Simulation summary

Ti5Si3(101) surface [I4/mcm], outermost layer Ti, subsurface Si | r²SCAN | work function 3.66 eV; vs measured: Ti5Si3 (P63/mcm): work function 3.71 eV
Nb3Al2N(100) surface [P4_132], outermost layer Nb, subsurface Al | r²SCAN | work function 3.83 eV
Sc5TaC4 [C2/m], (001) surface, ending in Sc over C | r²SCAN | work function 3.12 eV
Sb3Se4(01-12) surface [R-3m], outermost layer Se, subsurface Se and Sb | r2SCAN+rVV10 | work function 4.45 eV
MnCoGe(0001) surface [P3m1], outermost layer Mn, subsurface Co | r²SCAN | work function 2.94 eV
Sc5Si3(10-11) surface [P6_3/mcm], outermost layer 2 Sc, subsurface Si | r²SCAN | work function 3.11 eV
Ti3AlC(111) surface [Pm-3m], outermost layer half a layer of C, subsurface Ti3Al | r²SCAN | work function 4.69 eV
Ca8Ga2Al(201) surface [C2/m], outermost layer Ca, subsurface 2 Ca | r²SCAN | work function 2.43 eV
Mg3Ta2Al18(111) surface [Fd-3m], outermost layer Mg, subsurface 3 Al | r²SCAN | work function 4.17 eV
Cu [Fm-3m], (111) surface, ending in Cu over Cu | r²SCAN | work function 4.87 eV; vs measured: work function 4.76 eV ((111) face, photoelectric)
FeIr7(111) surface [Fm-3m], outermost layer FeIr3, subsurface 4 Ir | r²SCAN | work function 5.34 eV
CaSn3(110) surface [Pm-3m], outermost layer 2 Sn, subsurface CaSn | r²SCAN | work function 4.17 eV
Sr2IrIn8(101) surface [P4/mmm], outermost layer In, subsurface Sr | r²SCAN | work function 3.04 eV
MoN(100) surface [Pnma], outermost layer N, subsurface 2 Mo | r²SCAN | work function 5.30 eV; vs measured: MoN (phase not stated): work function 5.33 eV (capacitor top electrode material)
Co2Ni7(10-10) surface [P-31m], outermost layer CoNi2, subsurface CoNi2 | r²SCAN | work function 4.32 eV
Pd3Ga7 [Im-3m], (110) surface, ending in half a plane of Ga over Pd | r²SCAN | work function 4.27 eV
AgCuHgGeTe4 [I-4], (112) surface, ending in Te over Te, Te, Te and AgCuHgGe | r2SCAN+rVV10 | work function 5.70 eV
CaF2-type PtAl2(110) surface, outermost layer half a layer of PtAl2, subsurface PtAl2 | r²SCAN | work function 4.38 eV
Y10NiAl3(0001) surface [P6_3/mmc], outermost layer 3 Y, subsurface Y3NiAl3 | r²SCAN | work function 2.87 eV
NbAs(10-10) surface [P-6m2], outermost layer Nb, subsurface As | r²SCAN | work function 3.95 eV
SrAuSi3(101) surface [I4mm], outermost layer half a layer of Sr, subsurface Si | r²SCAN | work function 2.65 eV
La3Ni4P4O2(001) surface [I4/mmm], outermost layer La, subsurface 2 O | r²SCAN | work function 3.34 eV
Ca2LaAg2Al7(0001) surface [R-3m], outermost layer Ca, subsurface 3 Al | r²SCAN | work function 1.83 eV
PaPt5(110) surface [F-43m], outermost layer half a layer of Pt, subsurface PaPt3 | r²SCAN | work function 4.77 eV